First-principles data

- BCl3 on fluorinated wurtzite ZnO(10-10) with 11.9 F/nm², molecularly adsorbed at 0.75 per nm²: r²SCAN+rVV10 (remark: the surface is metastable, as it has a lower form; at best metastable, as a reacted form is lower in r2SCAN+rVV10; a bond of the surface opens) shortest Cl(adsorbate)-Zn(surface) bond length 2.35 Å, shortest B(adsorbate)-F(surface) bond length 1.40 Å, largest change in d(B–Cl) from the free to the adsorbed molecule 0.197 Å